Calculated properties

A Pd-for-Ga substitution (PdGa) in gallium(III) antimonide was studied in r2SCAN+rVV10, where its Bader charge of the Pd atom in charge state 0 equals -0.47 e and its Bader charge of the Pd atom in charge state -2 equals -0.55 e.
Within r2SCAN+rVV10, a Pd interstitial (Pd(i)) in clausthalite (lead(II) selenide) is found to have a Bader charge of the Pd atom in charge state 0 of -0.14 e.